## Nb₃Co₄Ga₂ in P3̄m1
r2SCAN results
mean Bader basin volume (Nb): 14.1 Å³
mean Bader basin volume (Co): 13.3 Å³
mean Bader basin volume (Ga): 13.8 Å³

## C6H18N2O10Te2V2 in P21/c
r2SCAN+U+rVV10 results
mean Bader basin volume (N): 8.5 Å³
mean Bader basin volume (H): 5.3 Å³
mean Bader basin volume (V): 7.2 Å³
mean Bader basin volume (C): 8.6 Å³
mean Bader basin volume (O): 15.6 Å³
mean Bader basin volume (Te): 17.3 Å³

## Rb₂YGaCl₆ in R3̄
r2SCAN+rVV10 results
mean Bader basin volume (Rb): 30.3 Å³
mean Bader basin volume (Y): 13.7 Å³
mean Bader basin volume (Ga): 22.6 Å³
mean Bader basin volume (Cl): 35.3 Å³

## Tl₃Mg₂Cl₇ in Cmmm
r2SCAN+rVV10 results
mean Bader basin volume (Tl): 30.2 Å³
mean Bader basin volume (Mg): 5.3 Å³
mean Bader basin volume (Cl): 28.3 Å³